| Compound | Symmetry | System | Functional | Remark | Result |
|---|---|---|---|---|---|
| Sr2HfTiO6 | P4/mmm | under uniaxial strain of +0.5% in the [100] direction | GLLB-SC | doubtful | harmonic mean of the directional hole effective masses 1.351 m_e |
| Ti2N2O | Cmc21 | -3% (100) biaxial strain, out-of-plane dimension fixed | rSCAN | - | harmonic mean of the directional hole effective masses 2.484 m_e; elastic strain energy 12.45 meV per atom; avg. in-plane stress (+ = tension) -3.426 GPa |
| BaSrZr2O6 | P4/mmm | - | DFT (LDA) | doubtful | harmonic mean of the directional hole effective masses 1.213 m_e |
| MgZn5O6 | Cm | (001) plane strained biaxially by -1.2% | DFT (PBE) | - | harmonic mean of the directional hole effective masses 0.579 m_e; elastic strain energy 2.474 meV per atom; avg. in-plane stress (+ = tension) -2.550 GPa |
| Mg3SiGe2N6 | C2/m | - | DFT (PBEsol) | doubtful | harmonic mean of the directional hole effective masses 0.701 m_e |
| magnesium iodide (MgI2) | - | two-dimensional (2D) nanosheet | rSCAN | - | harmonic mean of the directional hole effective masses 0.637 m_e |
| WMoS3Se | Cm | +1.5% biaxial strain in the (100) plane, other dimensions held | PBE+D3(BJ) | - | harmonic mean of the directional hole effective masses 0.702 m_e; elastic strain energy 6.511 meV per atom; avg. in-plane stress (+ = tension) 3.953 GPa |
| hexagonal boron nitride | - | under uniaxial strain of +2% in the [1-100] direction | vdW-DF-cx | doubtful | harmonic mean of the directional hole effective masses 0.929 m_e |
| GeSiO4 | P21/c | +1% strain along the [010] axis, no transverse cell relaxation | PW91 | doubtful: the differences between the cells may be largely numerical noise or rounding | harmonic mean of the directional hole effective masses 1.313 m_e |
| monoclinic tungstic oxide | P21/c | under uniaxial strain of -1.6% in the [100] direction | DFT (PBE) | doubtful | harmonic mean of the directional hole effective masses 1.882 m_e |
| GeSi4 | R3m | +2% biaxial strain in the (10-10) plane | DFT (PBEsol) | doubtful: the gap is so narrow that the bands may be inverted | harmonic mean of the directional hole effective masses 0.170 m_e |
| LuTaO4 | P-4m2 | - | DFT (PBEsol) | - | harmonic mean of the directional hole effective masses 1.512 m_e |